DFT results

Calculations on an O atom (bonded to 1 In and 2 Ga; 2.53 Å from the defect) at interstitial H (charge -1; as H on metal; nearest metals In at 1.9 Å, In at 2.1 Å, Ga at 3.1 Å, Ga at 3.1 Å and Zn at 3.4 Å) in amorphous InGaZnO4 of low density (5.24 g/cm³) with LAK on r²SCAN geometries (remark: such values missed their lab check; a learned potential made the glass; usually not the lowest form at this charge) yield a ¹⁷O NMR quadrupolar coupling parameter C_Q of 5.41 MHz.